Computed values

Crystal  Case  Theory  Remark  Bader atomic charge q(Mo) in the electronic ground state [e]  Final-state partial charge on Mo from Bader analysis, including the charge of the core hole [e]
pristine Mo(110)  surface Mo atom (bonded to 10 Mo, and to 2 C and Ru of the adsorbate; 0.1 Å above the adsorbate-free surface's top heavy atom; one of 2 alike) beside intact adsorbed RuCp2, surface coverage 0.89 nm⁻²  r²SCAN on r²SCAN+rVV10 geometries  partly dissociated, with a bond stretched by over 18%  0.33  -0.13